Computed values

r2SCAN + spin-orbit coupling gives LaCuSnSeS2 [#63] a r2SCAN gap with the coupling of 1.49 eV.

DFT (r2SCAN) predicts that intermetallic TiGa3 [#221] has a unscreened plasma energy of free electrons of 6.78 eV, a lowest plasmon of 15.23 eV, a sunlight absorbed by an opaque piece of 37 %, a daylight through a 10 nm film of 20 % and a mean interband ε2 from 800 to 2500 nm of 27.

hybrid DFT (HSE06) predicts that KLi2AsSe4 [#121] has a calculated least direct gap of 1.79 eV and a calculated band gap with spin-orbit coupling of 1.75 eV.

r2SCAN+U gives manganese iron oxide (MnFe3O5) [#63] a hole mass (along a) of 5.0 m_e and a hole mass (along b) of 7.0 m_e.